Task: estimate the DFT (r2SCAN) result for orthorhombic BiAu4 (No. 74).
Answer: unscreened plasma energy of free electrons 4.90 eV, least unscreened plasma energy over polarisations 3.84 eV, lowest plasmon 11.09 eV, plasmonic quality −ε1/ε2 at 633 nm 0.41, sunlight absorbed by an opaque piece 32 % and daylight through a 10 nm film 20 %

Q: What does DFT (r2SCAN) give for hexagonal Pd2La2GeP (No. 187)?
A: The unscreened plasma energy of free electrons is 3.12 eV, the least unscreened plasma energy over polarisations is 1.18 eV, the lowest plasmon is 13.76 eV, the sunlight absorbed by an opaque piece is 52 %, the daylight through a 10 nm film is 40 % and the width of hyperbolic range is 0.21 eV.